{"compound": "polar orthorhombic Hf₀.₅Zr₀.₅O₂ (space group 29) with cation-site Dy at 12.5% and compensating O vacancies on 3.12% of the O sublattice", "system": "zero pressure, one Hf₁₄Zr₁₄Dy₄O₆₂ SQS", "method": "r2SCAN", "average clamped static dielectric constant": 24.7, "static k value along the long a-axis at fixed strain": 20.9, "strain-clamped static dielectric constant εbb": 24.9, "κ along the polar axis c (static, fixed strain)": 28.3}
{"compound": "aqueous cleavage of the B-O bond of [B(OH)F2-OSiH3]⁻ (a cluster model of borosilicate glass) by HF", "system": "dissociative reaction path, 1 M etchant, 3 added explicit waters", "method": "B3LYP-D4/C-PCM", "remark": "this method missed its lab check; rough, as its top isn't a saddle", "Gibbs energy change at 25 °C on going from the structure at the foot of the ωB97M-V barrier to the one at its top [kJ/mol]": 69.6}
{"compound": "glassy InGaZnO₄", "system": "In atom (bonded to 5 O; to 6 O without the defect; 3.70 Å from the defect) at interstitial H (charge -1; as a hydroxyl; nearest metals Ga at 2.2 Å, Zn at 2.3 Å, Ga at 2.7 Å, Ga at 2.7 Å and In at 3.0 Å)", "method": "LAK on r2SCAN geometries", "remark": "such values missed their lab check, which had only other elements; a learned potential made the glass; metals trap two of the electrons, and in HSE06 such forms are almost never as stable as charge +1", "¹¹⁵In NQCC (C_Q) [MHz]": 264}
{"compound": "NiSi", "space_group": "Pnma", "system": "Si on Ni's site paired with one Ni vacancy", "method": "r2SCAN", "remark": "not checked against measurements; a lower path may exist", "ΔVm (b axis) [Å^3]": 6.4, "ν0 (Vineyard), b-axis hop [THz]": 21, "magnitude of the imaginary frequency at the saddle point along b [THz]": 4.0}
{"compound": "N₂H₄(ads) → NH₂NH(ads) + H(ads) on Mo(110) at a NH precoverage of 7.1 nm⁻²", "system": "in-plane cell area 1.12 nm²", "method": "harmonic transition-state theory on rev-vdW-DF2", "remark": "this method missed its lab check on clean surfaces' barriers; the layer has a lower arrangement that the search missed; the layer rearranges into a higher form than its reference, and a lower one may exist; the search may have missed a lower arrangement of the layer", "lg(k_fwd/s⁻¹) at 200 °C": 8.1, "lg(k_fwd/s⁻¹) at 300 °C": 9.0, "lg(k_fwd/s⁻¹) at 400 °C": 9.6}
{"compound": "CH₂C(O)O* → CHC(O)O* + H* on Ru(101̄5)", "method": "rev-vdW-DF2", "C–H distance in the transition state, breaking bond [Å]": 1.59, "magnitude of the imaginary frequency at the transition state in the rigid-slab approximation [cm^-1]": 854, "Q_ads^TS (Bader, net) [e]": -1.13, "ZPE difference between transition state and initial state [eV]": -0.17}
{"compound": "reaction (Cp)* → cyclo[CCHCHCHCH]* + H* on Si-terminated CoSi2(111) precovered with 2.0 Co(Cp) per nm²", "system": "in-plane cell area 1.49 nm²", "method": "r2SCAN+rVV10//rev-vdW-DF2", "remark": "the same calculation in rev-vdW-DF2 missed its lab check on clean surfaces' barriers; the clean surface's cell may differ in width", "transition-state destabilisation relative to the clean surface, both energies referenced to the gas (positive = less stable) [eV]": 0.02}
{"compound": "Cl-terminated Si(001)-(2×1) under +3.0% biaxial strain", "system": "reaction H2(g) + Cl* → H* + HCl(g) (exchange with a surface group; the two bonds swap partners) at a surface Si atom, A = 2.51 nm² per surface cell", "method": "HSE06-D3(BJ)//r2SCAN+rVV10", "remark": "not checked against measurements", "energy of adsorption before reaction, with negative values for bound states [eV]": -0.05, "E(separated products) − E(separated reactants) [eV]": 0.76, "reaction energy from separated reactants to adsorbed products, before desorption [eV]": 0.59, "desorption energy of the volatile product [eV]": 0.17}
{"compound": "Ru2Al3", "space_group": "I4/mmm", "system": "Ru-Al divacancy", "method": "RPBE", "remark": "the same calculation in r2SCAN missed its lab check on diffusion in compounds; uses lower magnetic states in which it wasn't relaxed", "basal-plane migration energy [eV]": 1.52, "activation energy for diffusion in the basal plane (formation + migration), stoichiometric crystal at 300 °C [eV]": 4.74, "Em (⊥ c) from the lowest metastable minimum on the path [eV]": 1.32}
{"compound": "[CrF₅(OH)](aq)", "system": "S = 0 state in an octahedral environment", "method": "ωB97M-V/SMD//B3LYP-D4 with no outer waters", "smallest WBI between Cr and a bonded F atom": 0.74, "maximum Cr–F Wiberg bond index": 0.81, "Wiberg bond index (WBI) between Cr and the hydroxo ligand": 1.39}
{"compound": "amorphous Si3N4 with 4.3 NH2 and 4.3 NH per nm²", "system": "benzotriazole adsorbed, 1.16 nm² cell", "method": "r2SCAN+rVV10", "remark": "one patch of a glass that a learned potential made; the slab has a lower form", "Δμ per cell on adsorption (positive for positive end outward) [e Å]": -0.10, "zero-point vibrational energy correction to E_ads [eV]": 0.03, "adsorption entropy ΔS_ads at 250 °C and 1 bar, harmonic approximation [J/(mol K)]": -173}
{"compound": "RuCp2 adsorbed on bare Cu2O(111)", "system": "molecular adsorption, coverage 0.81 nm⁻²", "method": "HSE06-D3//r2SCAN+rVV10", "remark": "not checked against measurements", "E_slab+ads − E_slab − E_ads,free [eV]": -1.29}
{"compound": "bare α-Al2O3(0001)", "system": "ordered monolayer of the thiol C12H26S (R-SH → RS* + H*, R = dodecyl, H* on a surface anion), 3.41 molecules per nm², 2 per cell", "method": "r2SCAN+rVV10 on rev-vdW-DF2 geometries", "remark": "not checked against measurements", "grafting energy per molecule from the vapour onto the ungrafted surface (favourable when negative) [eV]": -2.44}
{"compound": "lone molybdenum atom on a free-standing one-layer 1H-MoS₂ membrane with one missing S atom in the top face", "system": "transition state for permeation through the layer", "method": "r2SCAN+rVV10", "height relative to the layer mid-plane (negative below) [Å]": 0.13, "electrons lost by Mo according to Bader charge analysis [e]": 0.68, "atomic moment of molybdenum by Hirshfeld analysis [μB]": 0.00, "total spin moment of the cell [μB]": 0, "shortest Mo-Mo distance [Å]": 2.20, "shortest molybdenum–sulfur distance [Å]": 2.38}
{"compound": "the reaction HCO* → CH* + O* on Al/Co-terminated CoAl(110)", "method": "optB88-vdW//rev-vdW-DF2", "remark": "not checked against measurements", "energy of reaction with all species adsorbed separately [eV]": -0.81}
{"compound": "Ti₃SiC₂", "space_group": "P6₃/mmc, hexagonal", "system": "W interstitial", "method": "PBEsol on r2SCAN geometries", "remark": "not checked against measurements", "solution energy of W relative to bulk W [eV]": 2.82}
{"compound": "4H-SiC", "space_group": "P6₃mc, hexagonal", "system": "Cu substitutional on Si, 4H polytype, charge +1, spin 1, on the hexagonal site of Si, about C1 symmetry, nucleus: C with 3 Si at 1.88 to 1.90 Å and 1 Cu at 2.02 Å, 3.27 Å from the atom with the most spin", "method": "PBEsol on HSE06 geometries", "¹³C isotropic hyperfine parameter a_iso [MHz]": 4.58, "b(¹³C) (where A∥ = a + 2b) [MHz]": 3.57, "integrated spin magnetization in the atom's Voronoi volume [electrons]": 0.104}
{"compound": "HfCl₄ adsorbed on GaN(101̄0) carrying a single NH₂ on every top-layer Ga and a single H on every top-layer N", "system": "molecular adsorption, coverage 1.01 nm⁻²", "method": "rev-vdW-DF2//r2SCAN+rVV10", "remark": "not checked against measurements", "E_slab+ads − E_slab − E_ads,free [eV]": -2.06}
{"compound": "the Σ9 (221)[1-10] symmetric tilt grain boundary in rock-salt TaC", "method": "r2SCAN", "largest interstitial void radius, measured to the nearest nucleus [Å]": 2.10}
{"compound": "polar orthorhombic Hf₀.₅Zr₀.₅O₂ (space group 29) with cation-site Mg at 3.12% and compensating O vacancies on 1.56% of the O sublattice", "system": "(001) film with εxx = εyy = +2% in the film plane, one Zr₁₆Hf₁₅MgO₆₃ SQS supercell, homogeneous reversal, former spacer layers carrying the polarization afterwards and former polar layers acting as spacers", "method": "PBEsol", "remark": "the same calculation in r2SCAN+rVV10 missed its lab check; real films switch at far lower fields", "Ec (intrinsic, max. path slope, forward) [MV/cm]": 35.6, "intrinsic coercive field from the maximum slope of the switching path, backward [MV/cm]": 25.4}
{"compound": "non-crystalline Ga-Zn oxide of metal composition Ga:Zn = 5:1", "system": "O atom (bonded to 3 Ga; 2.38 Å from the defect) at interstitial H (charge -1; as H on metal; nearest metals Ga at 1.7 Å, Ga at 2.0 Å, Ga at 2.2 Å, Ga at 2.7 Å and Ga at 2.9 Å)", "method": "LAK on r2SCAN geometries", "remark": "such values missed their lab check; a learned potential made the glass; usually not the lowest form at this charge", "nuclear quadrupole coupling constant C_Q of ¹⁷O [MHz]": 5.78}
{"compound": "amorphous TiO₂ with 4.1 OH/nm²", "system": "reaction O-[C3H9Si]* + MoCl5 → O-MoCl4* + [C3H9Si]Cl at a full inhibitor layer of (dimethylamino)trimethylsilane (bound by SiMe3(NMe2) + H* → SiC3H9* + C2H7N; 3.4 per nm²), less one molecule per cell,, A = 1.46 nm² per cell", "method": "r2SCAN+rVV10", "remark": "not checked against measurements; from a constrained structure, not a true saddle; one patch of a glass that a learned potential made; the true top may be higher", "ETS − E(separated reactants) [eV]": -0.90, "reaction barrier from the adsorbed state [eV]": 0.04}
{"compound": "charge-compensated Al/Ti co-doped polar orthorhombic Hf₀.₅Zr₀.₅O₂ (Pca2_1) with Al on 12.5% and Ti on 6.25% of cation sites and vacancies on 3.12% of O sites", "system": "zero pressure, one Hf₁₃Zr₁₃Al₄Ti₂O₆₂ SQS", "method": "LDA", "remark": "a more distorted form of the stress-free polar phase is lower", "average clamped static dielectric constant": 24.8, "static k value along the long a-axis at fixed strain": 20.5, "strain-clamped static dielectric constant εbb": 26.9, "κ along the polar axis c (static, fixed strain)": 27.1}
{"compound": "Sc-doped zinc-blende GaN (29.2% of cations replaced)", "system": "zero pressure, one Ga₃₄Sc₁₄N₄₈ SQS", "method": "HSE06 on r2SCAN+rVV10 geometries", "remark": "not checked against measurements", "E − Ewz [meV per formula unit]": 61.0}